H absorbed interstitially just beneath the RhAl(110) surface with Al/Rh termination, weakest-bound of 8 H_ads per cell (10.6 nm⁻²) taken to its lowest-energy H_sub site ≤ 2.15 Å deep, the rest remaining H_ads by rev-vdW-DF2 (remark: this method missed its lab check on pure metals) -> E − E(H on surface) 1.06 eV
subsurface interstitial H under the Al/Ni-terminated NiAl(110) surface, the most weakly bound atom of an adsorbed layer of 10.0 H atoms/nm² (7 per cell), with the others left on the surface, most stable site 2.15 to 4.3 Å deep by RPBE on rescaled rev-vdW-DF2 geometries (remark: the same calculation in rev-vdW-DF2 missed its lab check on pure metals) -> E − E(H on surface) 0.64 eV
H absorbed interstitially just beneath the NiSi(111) surface with Ni/Si termination, axes b < a < c, the most weakly bound atom of an adsorbed layer of 10.4 H atoms/nm² (8 per cell), with the others left on the surface, most stable site 2.15 to 4.3 Å deep by r2SCAN+rVV10 on rescaled rev-vdW-DF2 geometries (remark: the same calculation in rev-vdW-DF2 missed its lab check on pure metals; reference state: metastable, as a structure with two adatoms bonded lies lower) -> E − E(H on surface) 0.99 eV
H at a subsurface interstitial site of Pt(111), weakest-bound of 7 H_ads per cell (14.8 nm⁻²) taken to its lowest-energy H_sub site ≤ 2.15 Å deep, the rest remaining H_ads by rev-vdW-DF2 (remark: this method missed its lab check on pure metals) -> E − E(H on surface) 0.65 eV
H at a subsurface interstitial site of Cu(111), weakest-bound of 8 H_ads per cell (15.8 nm⁻²) taken to its lowest-energy H_sub site ≤ 2.15 Å deep, the rest remaining H_ads by rev-vdW-DF2 (remark: this method missed its lab check on pure metals; metastable, as a structure with another adatom moved lies lower) -> E − E(H on surface) 0.37 eV
subsurface interstitial H under the Ru/Si-terminated CsCl-type RuSi(110) surface, the most weakly bound atom of an adsorbed layer of 9.6 H atoms/nm² (7 per cell), with the others left on the surface, most stable site 2.15 to 4.3 Å deep by RPBE on rescaled rev-vdW-DF2 geometries (remark: the same calculation in rev-vdW-DF2 missed its lab check on pure metals) -> E − E(H on surface) 1.58 eV
H absorbed interstitially just beneath the Al3Sc(111) surface with Al/Sc termination, least strongly bound atom of the H adlayer (10.3 nm⁻², 9 per cell), lowest-energy site at a depth of 2.15 to 4.3 Å, other adatoms remaining on the surface by rev-vdW-DF2 (remark: this method missed its lab check on pure metals) -> E − E(H on surface) 0.67 eV
subsurface interstitial H under the Ru(0001) surface, the most weakly bound atom of an adsorbed layer of 10.5 H atoms/nm² (6 per cell), with the others left on the surface, most stable site up to 2.15 Å deep by BEEF-vdW on rescaled rev-vdW-DF2 geometries (remark: the same calculation in rev-vdW-DF2 missed its lab check on pure metals; reference state: metastable, as a structure with another adatom moved lies lower) -> E − E(H on surface) 0.82 eV
H absorbed interstitially just beneath the IrAl(110) surface with Al/Ir termination, weakest-bound of 5 H_ads per cell (9.8 nm⁻²) taken to its lowest-energy H_sub site ≤ 2.15 Å deep, the rest remaining H_ads by BEEF-vdW on rescaled rev-vdW-DF2 geometries (remark: the same calculation in rev-vdW-DF2 missed its lab check on pure metals) -> E − E(H on surface) 1.29 eV
H at a subsurface interstitial site of Ir(111), least strongly bound atom of the H adlayer (15.5 nm⁻², 9 per cell), lowest-energy site at a depth of 2.15 to 4.3 Å, other adatoms remaining on the surface by r2SCAN+rVV10 on rescaled rev-vdW-DF2 geometries (remark: the same calculation in rev-vdW-DF2 missed its lab check on pure metals) -> E − E(H on surface) 1.39 eV
subsurface interstitial H under the Si-terminated IrSi(011) surface, axes b < a < c, the most weakly bound atom of an adsorbed layer of 10.2 H atoms/nm² (8 per cell), with the others left on the surface, most stable site up to 2.15 Å deep by RPBE on rescaled rev-vdW-DF2 geometries (remark: the same calculation in rev-vdW-DF2 missed its lab check on pure metals) -> E − E(H on surface) 1.34 eV
subsurface interstitial H under the Si-terminated PtSi(011) surface, axes b < a < c, 1.3 H atoms/nm², most stable site up to 2.37 Å deep by rev-vdW-DF2 (remark: this method missed its lab check on pure metals; a host atom moved far off its site; reference state: run without spin, though it may be magnetic) -> E − E(H on surface) 1.54 eV
subsurface H interstitial at the Al-terminated θ-CuAl2(001) surface, least strongly bound atom of the H adlayer (9.6 nm⁻², 7 per cell), lowest-energy site at a depth of 2.15 to 5 Å, other adatoms remaining on the surface by BEEF-vdW on rescaled rev-vdW-DF2 geometries (remark: the same calculation in rev-vdW-DF2 missed its lab check on pure metals) -> E − E(H on surface) 0.51 eV
interstitial hydrogen just below the silicon-terminated (111) surface of CoSi2, least strongly bound atom of the H adlayer (10.1 nm⁻², 5 per cell), lowest-energy site at a depth of 2.58 to 5.16 Å, other adatoms remaining on the surface by r2SCAN+rVV10 on rescaled rev-vdW-DF2 geometries (remark: the same calculation in rev-vdW-DF2 missed its lab check on pure metals; the thin clean slab is slightly more stable with its upper planes slid) -> E − E(H on surface) 1.30 eV
subsurface interstitial H under the Ni-terminated δ-Ni2Si(100) surface, axes b < a < c, 1.9 H atoms/nm², most stable site up to 2.15 Å deep by BEEF-vdW on rescaled rev-vdW-DF2 geometries (remark: the same calculation in rev-vdW-DF2 missed its lab check on pure metals) -> E − E(H on surface) 0.92 eV
subsurface interstitial H under the Co/Si-terminated CoSi(100) surface, the most weakly bound atom of an adsorbed layer of 10.3 H atoms/nm² (8 per cell), with the others left on the surface, most stable site up to 2.15 Å deep by RPBE on rescaled rev-vdW-DF2 geometries (remark: the same calculation in rev-vdW-DF2 missed its lab check on pure metals; metastable, as a structure with two adatoms bonded lies lower; reference state: metastable, as a structure with two adatoms bonded lies lower) -> E − E(H on surface) 0.90 eV